Computed values

- 2H-tungsten diselenide (space group P63/mmc), nitrogen–tantalum defect pair (N_Se–Ta_W), 2H polytype, lattice fixed to experiment, defect charge 0, point group Cs: r2SCAN average distance between the defect N atom and 2 neighboring W atoms 1.991 Å, net μ_spin 0 Bohr magnetons